Simulation summary

[r²SCAN+rVV10 with HSE06 band edges] Rb2SrThS4 (#10), Nb_Th defect (remark: further charges may be stable): unpaired electrons (charge +1) = 0.00, unpaired electrons (charge 0) = 1, unpaired electrons (charge -1) = 2
[HSE06] wurtzite AlN (#186), (Ca_Al + Ca_Al) complex: transition level above valence band (+2/+1) = 0.08 eV, transition level below conduction band (+2/+1) = 5.52 eV, transition level above valence band (+1/0) = 0.56 eV, transition level below conduction band (+1/0) = 5.04 eV, transition level above valence band (0/-1) = 1.01 eV, transition level below conduction band (0/-1) = 4.59 eV
[HSE06] diamond (C), (Be_C + C_i) complex (remark: Be_C–C_i(+2) has rearranged away from the named sites): binding energy (positive if they attract) (Fermi level at the valence band's top) = 10.67 eV, binding energy (positive if they attract) (Fermi level at mid-gap) = 4.56 eV
[r²SCAN+rVV10] TeSe2 (R-3m), (0001) surface, ending in Se over Te, from the bulk band edges: electron affinity = 5.2 eV
[r²SCAN+U] MgFe2O4(130) surface (#63), O termination above Mg: moment within spheres of topmost atoms (Fe) = 3.85 μB
[r²SCAN+rVV10] MgCd2Te3(101) surface (#9), MgCd2Te3 termination above MgCd2Te3: mean surface energy = 0.41 J/m², mean tensile surface stress averaged over directions = 0.2 N/m
[r²SCAN with HSE06 band edges] La2(SeO3)3 (Pnma), F on O's site, site 4c at 0.16 0.25 0.07, in the growth that favours it most: formation energy with Fermi level in mid gap = 1.09 eV
[r2SCAN] Ti2ZnN (#194), V_Zn^× defect, Zn-rich: formation energy = 2.3 eV
[r²SCAN+U] La2NiPt0.5Mn0.5O6 (#14), chemically disordered alloy: volume = 12 Å³ per atom
[HSE06] InAlP2 (#115), P_In defect: transition level above valence band (+2/+1) = 1.08 eV, transition level below conduction band (+2/+1) = 1.19 eV, transition level above valence band (+1/0) = 1.35 eV, transition level below conduction band (+1/0) = 0.92 eV, transition level above valence band (0/-1) = 1.79 eV, transition level below conduction band (0/-1) = 0.48 eV
[r2SCAN] CsRh5S8 (#12), V_Cs^× defect, Cs-rich: formation energy = 2.6 eV
[r2SCAN] SrAuAl4Ge2(0001) surface (#166), a half-occupied layer of Sr termination above Ge: surface energy = 1.0 J/m²
[r²SCAN+rVV10] C5H9Cl5MoNO2(100) surface (#4), H termination above H, a half-occupied layer of H, 2 C, a half-occupied layer of H, OH and Cl: outer atoms move out from slab middle (H) = -0.14 Å
[r²SCAN+U] Ca2CrSbO6 (P21/c), (001) surface, ending in 2 O over CrSb, from the bulk band edges: ionization potential = 5.6 eV
[r²SCAN with HSE06 band edges] Cu6Zn3Sn3Se4S8 (Cm), S on Se's site, site 2a at 0.22 0 0.42, in the growth that favours it most: formation energy with Fermi level at valence band top (charge 0) = -0.03 eV
[r2SCAN] Mg2TaN3(110) surface (#36), MgN termination above MgTaN, from the bulk band edges: ionization potential = 5.1 eV